DFT results

* CaTi4O9 (P4/n, tetragonal): DFT (r2SCAN) wavenumber of the most intense infrared band 447 cm⁻¹, infrared intensity I_IR of the strongest IR-active phonon 3574 km/mol, ΣI_IR 13709 km/mol, max. polar LO freq. 1035 cm⁻¹
* AgBiCu2F8 (I422, tetragonal): r2SCAN and HSE06 wavenumber of the most intense infrared band 441 cm⁻¹, infrared intensity I_IR of the strongest IR-active phonon 860 km/mol, ΣI_IR 3269 km/mol, max. polar LO freq. 556 cm⁻¹
* Ag4Bi2O5 (Pnna): DFT (r2SCAN) wavenumber of the most intense infrared band 204 cm⁻¹, infrared intensity I_IR of the strongest IR-active phonon 1062 km/mol, ΣI_IR 6039 km/mol, max. polar LO freq. 594 cm⁻¹
* Sr7CaPt2O12 (R32, rhombohedral): DFT (r2SCAN) wavenumber of the most intense infrared band 473 cm⁻¹, infrared intensity I_IR of the strongest IR-active phonon 2912 km/mol, ΣI_IR 12403 km/mol, max. polar LO freq. 597 cm⁻¹
* K3Mo2Br9 (P6_3/m, hexagonal): r2SCAN+U+rVV10 and HSE06 wavenumber of the most intense infrared band 245 cm⁻¹, infrared intensity I_IR of the strongest IR-active phonon 348 km/mol, ΣI_IR 1017 km/mol, max. polar LO freq. 259 cm⁻¹
* CrGeNbO6 (P4_2nm, tetragonal): r2SCAN+U and HSE06 wavenumber of the most intense infrared band 422 cm⁻¹, infrared intensity I_IR of the strongest IR-active phonon 2782 km/mol, ΣI_IR 11668 km/mol, max. polar LO freq. 823 cm⁻¹
* UTiNb2O10 (Fddd, orthorhombic): DFT (r2SCAN) wavenumber of the most intense infrared band 750 cm⁻¹, infrared intensity I_IR of the strongest IR-active phonon 3897 km/mol, ΣI_IR 26233 km/mol, max. polar LO freq. 1014 cm⁻¹
* cubic antiperovskite Sr3PN: r2SCAN+rVV10 and r2SCAN wavenumber of the most intense infrared band 293 cm⁻¹, infrared intensity I_IR of the strongest IR-active phonon 3394 km/mol, ΣI_IR 5594 km/mol, max. polar LO freq. 408 cm⁻¹
* CdZnS2 (Pna21): DFT (r2SCAN) wavenumber of the most intense infrared band 244 cm⁻¹, infrared intensity I_IR of the strongest IR-active phonon 338 km/mol, ΣI_IR 1096 km/mol, max. polar LO freq. 331 cm⁻¹
* CuInZrSe3 (Cmcm, orthorhombic): DFT (r2SCAN) wavenumber of the most intense infrared band 103 cm⁻¹, infrared intensity I_IR of the strongest IR-active phonon 1026 km/mol, ΣI_IR 2874 km/mol, max. polar LO freq. 244 cm⁻¹
* Ba2NiTe4O10Cl2 (P-1, triclinic): r2SCAN+U and HSE06 wavenumber of the most intense infrared band 573 cm⁻¹, infrared intensity I_IR of the strongest IR-active phonon 2031 km/mol, ΣI_IR 11986 km/mol, max. polar LO freq. 774 cm⁻¹
* NiSnTeO6 (P-31c, trigonal): r2SCAN+U and HSE06 wavenumber of the most intense infrared band 498 cm⁻¹, infrared intensity I_IR of the strongest IR-active phonon 1437 km/mol, ΣI_IR 6276 km/mol, max. polar LO freq. 770 cm⁻¹
* Na3WO4Cl (P4/nmm, tetragonal): DFT (r2SCAN) wavenumber of the most intense infrared band 841 cm⁻¹, infrared intensity I_IR of the strongest IR-active phonon 1253 km/mol, ΣI_IR 2765 km/mol, max. polar LO freq. 911 cm⁻¹
* Zn3Ta2O8 (C2/c, monoclinic): DFT (r2SCAN) wavenumber of the most intense infrared band 441 cm⁻¹, infrared intensity I_IR of the strongest IR-active phonon 1390 km/mol, ΣI_IR 11784 km/mol, max. polar LO freq. 816 cm⁻¹
* LiH2PO3 (Pna2_1, orthorhombic): DFT (r2SCAN) wavenumber of the most intense infrared band 2646 cm⁻¹, infrared intensity I_IR of the strongest IR-active phonon 1918 km/mol, ΣI_IR 6206 km/mol, max. polar LO freq. 2757 cm⁻¹
* MnGaMoO6 (P42nm): r2SCAN+U and HSE06 wavenumber of the most intense infrared band 447 cm⁻¹, infrared intensity I_IR of the strongest IR-active phonon 3142 km/mol, ΣI_IR 12994 km/mol, max. polar LO freq. 772 cm⁻¹
* ScTiIrO6 (P-31c): PBEsol+U wavenumber of the most intense infrared band 395 cm⁻¹, infrared intensity I_IR of the strongest IR-active phonon 1895 km/mol, ΣI_IR 13736 km/mol, max. polar LO freq. 727 cm⁻¹
* K2MnU3O11 (R-3c, rhombohedral): r2SCAN+U and HSE06 wavenumber of the most intense infrared band 651 cm⁻¹, infrared intensity I_IR of the strongest IR-active phonon 4310 km/mol, ΣI_IR 18111 km/mol, max. polar LO freq. 814 cm⁻¹
* ScZn3P3 (P63/mmc): DFT (r2SCAN) wavenumber of the most intense infrared band 241 cm⁻¹, infrared intensity I_IR of the strongest IR-active phonon 3257 km/mol, ΣI_IR 5461 km/mol, max. polar LO freq. 398 cm⁻¹
* Ga2GeS (I-42d, tetragonal): DFT (r2SCAN) wavenumber of the most intense infrared band 270 cm⁻¹, infrared intensity I_IR of the strongest IR-active phonon 811 km/mol, ΣI_IR 1407 km/mol, max. polar LO freq. 313 cm⁻¹
* BaSrRu2O8 (R-3, rhombohedral): r2SCAN and HSE06 wavenumber of the most intense infrared band 766 cm⁻¹, infrared intensity I_IR of the strongest IR-active phonon 2972 km/mol, ΣI_IR 5644 km/mol, max. polar LO freq. 845 cm⁻¹
* LiRuF6 (R-3, rhombohedral): r2SCAN and HSE06 wavenumber of the most intense infrared band 631 cm⁻¹, infrared intensity I_IR of the strongest IR-active phonon 987 km/mol, ΣI_IR 2759 km/mol, max. polar LO freq. 729 cm⁻¹
* ZnGeP2 (P-4m2, tetragonal): DFT (r2SCAN) wavenumber of the most intense infrared band 354 cm⁻¹, infrared intensity I_IR of the strongest IR-active phonon 537 km/mol, ΣI_IR 943 km/mol, max. polar LO freq. 399 cm⁻¹
* In3GaN4 (Cm, monoclinic): DFT (r2SCAN) wavenumber of the most intense infrared band 466 cm⁻¹, infrared intensity I_IR of the strongest IR-active phonon 2652 km/mol, ΣI_IR 7911 km/mol, max. polar LO freq. 636 cm⁻¹
* Cu2O (I4_1/amd, tetragonal): DFT (r2SCAN) wavenumber of the most intense infrared band 645 cm⁻¹, infrared intensity I_IR of the strongest IR-active phonon 465 km/mol, ΣI_IR 782 km/mol, max. polar LO freq. 662 cm⁻¹
* Fe4O(PO4)2 (P21/c): r2SCAN+U and HSE06 wavenumber of the most intense infrared band 1108 cm⁻¹, infrared intensity I_IR of the strongest IR-active phonon 1036 km/mol, ΣI_IR 9978 km/mol, max. polar LO freq. 1171 cm⁻¹
* MgHgSe2 (Cm): r2SCAN+rVV10 and r2SCAN wavenumber of the most intense infrared band 277 cm⁻¹, infrared intensity I_IR of the strongest IR-active phonon 238 km/mol, ΣI_IR 962 km/mol, max. polar LO freq. 315 cm⁻¹
* TaVO5 (P4/n, tetragonal): DFT (r2SCAN) wavenumber of the most intense infrared band 750 cm⁻¹, infrared intensity I_IR of the strongest IR-active phonon 7076 km/mol, ΣI_IR 13573 km/mol, max. polar LO freq. 1028 cm⁻¹
* La2Si2O7 (P1, triclinic): DFT (r2SCAN) wavenumber of the most intense infrared band 964 cm⁻¹, infrared intensity I_IR of the strongest IR-active phonon 697 km/mol, ΣI_IR 9115 km/mol, max. polar LO freq. 1060 cm⁻¹
* YSbO4 (P21/c): DFT (r2SCAN) wavenumber of the most intense infrared band 363 cm⁻¹, infrared intensity I_IR of the strongest IR-active phonon 643 km/mol, ΣI_IR 4900 km/mol, max. polar LO freq. 796 cm⁻¹
* GdWO4Cl (C2/m, monoclinic): r2SCAN and HSE06 wavenumber of the most intense infrared band 901 cm⁻¹, infrared intensity I_IR of the strongest IR-active phonon 1386 km/mol, ΣI_IR 5060 km/mol, max. polar LO freq. 1003 cm⁻¹